[N12-SX] HgIn4P4S [R3m]: calculated energy band gap = 1.32 eV